Computed values

When the reaction [C4H10O3P]* + Ru(dmbd)(CO)3 → [C4H10O3P]Ru(dmbd)(CO)2* + CO (Ru(dmbd)(CO)3 = tricarbonyl(2,3-dimethylbutadiene)ruthenium) at a full inhibitor layer of butylphosphonic acid (bound by BuPO3H2 + OH* → PC4H10O3* + H2O; 3.4 per nm²) on amorphous SiO2 surface with an OH density of 4.1 nm⁻² (1.45 nm² supercell) is calculated with ωB97M-V//r²SCAN+rVV10 (remark: not checked against measurements; an unconfirmed saddle; one patch of a glass that a learned potential made; the slab has a lower form), the E_TS relative to the separated reactants is 0.62 eV and the E_a from the adsorbed state is 1.45 eV.